First-principles data

| Formula | Symmetry | System | Theory | Result |
|---|---|---|---|---|
| Cs$_{2}$PtTeO$_{6}$ | P$\bar{3}$m1, #164 | calculated at 300 K | r²SCAN | median group velocity of heat-carrying phonons along the direction of highest thermal conductivity 7.4 km/s; median relaxation time of heat-carrying phonons along the highest-κ direction 5.4 ps |
| SrYAuTeSe$_{2}$ | Cmcm, #63 | - | r2SCAN+rVV10 | V$_{zz}$(Au) 9.15 ×10²¹ V/m²; η of the EFG at Au 0.42; size of the Au NMR quadrupolar coupling C$_{Q}$ 121 MHz; highest Au NQR frequency 62.2 MHz |